[DFT (PBE)] Ge9Si5 (space group R3m), +1.6% biaxial strain in the (0001) plane: mean atomic volume = 23.2 Å³/atom
[r2SCAN meta-GGA] CaSiSr (space group Pnma, orthorhombic), under biaxial strain of +2% in the (001) plane, other dimensions fixed: ⟨dNN⟩ = 3.142 Å, distance from strontium to the closest atom in its first coordination shell = 3.275 Å, distance from Sr to its farthest first-shell neighbor = 3.877 Å